According to ab initio molecular dynamics (r²SCAN+rVV10, at a learned potential's melting point), orthorhombic Bi2Ca (space group Cmcm) (remark: with its light atoms made heavier) has a liquid-phase diffusion constant ⟨D⟩ averaged over all atoms at the computed melting point, from DFT-MD of 1.0 10⁻⁵ cm²/s.